Within rSCAN, RuNi$_{2}$Si$_{6}$ (P$\bar{3}$m1) is found to have a density of states N(E) averaged over approximately E$_{F}$ ± 0.2 eV of 0.244 states/eV per atom.
Within DFT (PBEsol), Cu3Au-type HfRh$_{3}$ (-3.6% biaxial strain in the (001) plane, other dimensions held) is found to have a density of states N(E) averaged over approximately E$_{F}$ ± 0.2 eV of 0.810 states/eV per atom, a mean Fermi speed of 4.692 10⁵ m/s, an E$_{strained}$ − E$_{unstrained}$ of 73.68 meV atom⁻¹ and an average in-plane stress (tensile positive) of -24.41 GPa.
NbGa2 (P6/mmm) was studied in DFT-LDA, where its density of states N(E) averaged over approximately E$_{F}$ ± 0.2 eV equals 0.487 states/eV per atom and its mean Fermi speed equals 4.738 10⁵ m/s.
ordered Sn$_{0.25}$Ge$_{0.75}$ (R3m) was studied in PBE+D3(BJ), where its density of states N(E) averaged over approximately E$_{F}$ ± 0.2 eV equals 0.067 states/eV per atom.
Within DFT (PBEsol), WCu (P4/nmm) (+0.8% biaxial strain in the (100) plane) is found to have a density of states N(E) averaged over approximately E$_{F}$ ± 0.2 eV of 0.554 states/eV per atom, a mean Fermi speed of 3.863 10⁵ m/s, an E$_{strained}$ − E$_{unstrained}$ of 1.550 meV atom⁻¹ and an average in-plane stress (tensile positive) of 2.247 GPa.
PdNiTe$_{2}$Se$_{2}$ (P2/m) was studied in DFT (PBEsol), where its density of states N(E) averaged over approximately E$_{F}$ ± 0.2 eV equals 0.487 states/eV per atom.
Within DFT-LDA, KInSn$_{2}$O$_{6}$ (P4/mmm) (at 5 GPa) is found to have a density of states N(E) averaged over approximately E$_{F}$ ± 0.2 eV of 0.030 states/eV per atom.
Sn2GeSb (Cm) was studied in WC, where its density of states N(E) averaged over approximately E$_{F}$ ± 0.2 eV equals 0.450 states/eV per atom and its mean Fermi speed equals 9.359 10⁵ m/s.
Within optB88-vdW, Sr$_{2}$ZrNbO$_{6}$ (P4/mmm) is found to have a density of states N(E) averaged over approximately E$_{F}$ ± 0.2 eV of 0.215 states/eV per atom.
Within WC, NaSb (P4/mmm) (+2% biaxial strain in the (001) plane) is found to have a density of states N(E) averaged over approximately E$_{F}$ ± 0.2 eV of 0.342 states/eV per atom and a mean Fermi speed of 11.32 10⁵ m/s.
WFe$_{2}$Al (Fm$\bar{3}$m) was studied in WC (remark: not the ground state), where its density of states N(E) averaged over approximately E$_{F}$ ± 0.2 eV equals 0.804 states/eV per atom, its mean Fermi speed equals 1.849 10⁵ m/s, its spin polarization P close to the Fermi level equals 88.87 % and its highest spin magnetic moment among all atomic sites equals 0.525 Bohr magnetons.
Within SCAN, B2 LaAg is found to have a density of states N(E) averaged over approximately E$_{F}$ ± 0.2 eV of 0.726 states/eV per atom and a mean Fermi speed of 5.920 10⁵ m/s.
Os (P63/mmc) (at 2.5 GPa) was studied in DFT (PBE), where its density of states N(E) averaged over approximately E$_{F}$ ± 0.2 eV equals 0.585 states/eV per atom and its mean Fermi speed equals 8.052 10⁵ m/s.
LiDySe$_{2}$ (R$\bar{3}$m) was studied in DFT (PBEsol), where its density of states N(E) averaged over approximately E$_{F}$ ± 0.2 eV equals 1.397 states/eV per atom, its mean Fermi speed equals 0.545 10⁵ m/s, its spin polarization P close to the Fermi level equals -98.56 % and its highest spin magnetic moment among all atomic sites equals 4.799 Bohr magnetons.
Within WC, a freestanding sheet of Zr$_{2}$MoTiSe$_{8}$ (remark: doubtful) is found to have a density of states N(E) averaged over approximately E$_{F}$ ± 0.2 eV of 0.478 states/eV per atom.
Within r2SCAN meta-GGA, InGaAsSb (R3m) is found to have a density of states N(E) averaged over approximately E$_{F}$ ± 0.2 eV of 0.070 states/eV per atom.
AuCuBi (P4/nmm) was studied in WC, where its density of states N(E) averaged over approximately E$_{F}$ ± 0.2 eV equals 0.366 states/eV per atom.
PtCdSeTe (P4/mmm) was studied in r2SCAN meta-GGA, where its density of states N(E) averaged over approximately E$_{F}$ ± 0.2 eV equals 0.321 states/eV per atom.
TiW (P2$_{1}$/m) (+1.5% biaxial strain in the (001) plane) was studied in DFT-LDA, where its density of states N(E) averaged over approximately E$_{F}$ ± 0.2 eV equals 1.153 states/eV per atom, its mean Fermi speed equals 3.390 10⁵ m/s, its E$_{strained}$ − E$_{unstrained}$ equals 5.651 meV atom⁻¹ and its average in-plane stress (tensile positive) equals 3.902 GPa.
Within DFT-LDA, BeAu$_{2}$SiC$_{2}$ (P$\bar{6}$m2) is found to have a density of states N(E) averaged over approximately E$_{F}$ ± 0.2 eV of 0.365 states/eV per atom.
Within r2SCAN meta-GGA, Ni3Si (Pm-3m) (on the lattice of Ni3Ge) (remark: doubtful) is found to have a density of states N(E) averaged over approximately E$_{F}$ ± 0.2 eV of 0.519 states/eV per atom.
Within SCAN, AuCu$_{3}$Sn$_{4}$ (P2/m) (at 1.5 GPa) is found to have a density of states N(E) averaged over approximately E$_{F}$ ± 0.2 eV of 0.316 states/eV per atom.
NdNi₂Ge₂ (I4/mmm, No. 139) was studied in DFT (PBE), where its density of states N(E) averaged over approximately E$_{F}$ ± 0.2 eV equals 1.964 states/eV per atom, its spin polarization P close to the Fermi level equals 56.88 % and its highest spin magnetic moment among all atomic sites equals 3.080 Bohr magnetons.
Within DFT (PBEsol), NaLaRu$_{2}$O$_{6}$ (P4/mmm) (on the lattice of NaLaSn2O6) is found to have a density of states N(E) averaged over approximately E$_{F}$ ± 0.2 eV of 0.536 states/eV per atom and a spin polarization P close to the Fermi level of -0.28 %.